DFT results

At the r²SCAN+rVV10 level, a single Mo adatom on Al(111) with Zr in a quarter of its top layer (remark: this method missed its lab check on metal adatoms; probably depends on the cell's size; functionals disagree on its spin; the added element's arrangement is assumed; one such structure, met by chance) shows an adsorption energy from the free atom, once it has entered or rearranged the surface of -3.336 eV.